First-principles data

* Ag3F2 in C2/m: r2SCAN meta-GGA volumetric mass density 7.46 g/cm3, atomization energy per atom 3.05 eV atom⁻¹
* Li2SnO3 in C2/m: r2SCAN meta-GGA volumetric mass density 5.03 g/cm3, E_hull (compound itself excluded from the hull) -45 meV per atom, atomization energy per atom 4.55 eV atom⁻¹; vs observed: Li2SnO3 (β, C2/c): density = 4.98 g/cm³ (single crystal, X-ray density, X-ray diffraction)
* Na2W2O7 in I-4m2: r2SCAN+U volumetric mass density 5.86 g/cm3, E_hull (compound itself excluded from the hull) 44 meV per atom
* K2CrMoO2F4 in C2/m: DFT (PBE) volumetric mass density 3.72 g/cm3, E_hull (compound itself excluded from the hull) 270 meV per atom, atomization energy per atom 4.52 eV atom⁻¹
* LaBiAl2O6 in Pc: r2SCAN meta-GGA volumetric mass density 7.54 g/cm3, E_hull (compound itself excluded from the hull) 37 meV per atom, atomization energy per atom 5.97 eV atom⁻¹
* GdScSi2 in Pmmn: DFT (PBE) volumetric mass density 5.30 g/cm3, E_hull (compound itself excluded from the hull) 23 meV per atom, atomization energy per atom 5.03 eV atom⁻¹, total density of states (TDOS) at E_F 0.48 per eV per atom
* K2TcCl6 in Fm-3m: r2SCAN+rVV10 volumetric mass density 2.82 g/cm3, E_hull (compound itself excluded from the hull) -118 meV per atom, atomization energy per atom 3.53 eV atom⁻¹
* CeHf2O6 in P42/mnm: DFT (PBE) volumetric mass density 7.90 g/cm3, E_hull (compound itself excluded from the hull) 82 meV per atom, atomization energy per atom 7.36 eV atom⁻¹
* Cr2NbO6 in P21: r2SCAN+U volumetric mass density 5.20 g/cm3
* NaBa2ScO2(O2)2 in C2: r2SCAN meta-GGA volumetric mass density 4.96 g/cm3, atomization energy per atom 5.01 eV atom⁻¹
* Fe3Se4 in P-42m: r2SCAN meta-GGA volumetric mass density 4.65 g/cm3, atomization energy per atom 3.85 eV atom⁻¹; vs observed: Fe3Se4 (monoclinic, pseudo NiAs type, C2/m): density = 6.52 g/cm³ (powder, 293 K, X-ray density from cell, neutron diffraction)
* Pd2CdAs in Cmcm: r2SCAN meta-GGA volumetric mass density 9.78 g/cm3, E_hull (compound itself excluded from the hull) 61 meV per atom, atomization energy per atom 3.39 eV atom⁻¹, total density of states (TDOS) at E_F 0.35 per eV per atom
* antifluorite K2PdCl6: r2SCAN meta-GGA volumetric mass density 2.84 g/cm3, E_hull (compound itself excluded from the hull) -108 meV per atom, atomization energy per atom 2.91 eV atom⁻¹
* CaHgO2 in P63/mmc: r2SCAN meta-GGA volumetric mass density 6.55 g/cm3, E_hull (compound itself excluded from the hull) -106 meV per atom
* U2IrGe2 in C2/m: r2SCAN meta-GGA volumetric mass density 12.78 g/cm3, E_hull (compound itself excluded from the hull) 7 meV per atom, atomization energy per atom 5.76 eV atom⁻¹, total density of states (TDOS) at E_F 0.76 per eV per atom
* Se18Br2 in C2: r2SCAN+rVV10 volumetric mass density 4.77 g/cm3, E_hull (compound itself excluded from the hull) 13 meV per atom, atomization energy per atom 2.59 eV atom⁻¹